Calculated properties

* Ge•(Si₂Ge) dangling bond near the relaxed Si0.75Ge0.25(001)/SiO2 boundary, 0.9 Å into the Si0.75Ge0.25 from interface 1, total charge 0, reaction: Ge• + HF → Ge-F + H: RPBE (remark: one path at one site in one model; the released atom ends up bonded, not free; the products have a lower arrangement; not checked against measurements) final-state energy, EFS, with the bare neutral dangling bond and HF in the gas phase as the energy zero 0.68 eV